Computed values

Formula & Space group & System & Method & Result \\
\hline
ordered In0.5Ga0.5S & P-6m2, no. 187 & at a pressure of 0.5 GPa & r2SCAN+D3(BJ)-ATM & calculated smallest direct gap 1.553 eV \\
NiC (nickel monocarbide) & Fm-3m, no. 225 & - & MACE-MPA-0 (machine-learned potential) & formation energy 1.05 eV/atom \\